First-principles data

a-InZnO (In:Zn = 1:1), In atom (bonded to 5 O; to 6 O without the defect; 2.34 Å from the defect) at an O vacancy (charge 0; the missing O was bonded to 2 In and 2 Zn; nearest metals Zn at 1.6 Å, In at 2.0 Å, Zn at 2.1 Å, In at 2.3 Å and Zn at 3.4 Å) by LAK on r2SCAN geometries (remark: such values missed their lab check, which had only other elements; a learned potential made the glass; it may ionize in a larger cell) -> C_Q(¹¹⁵In) -233 MHz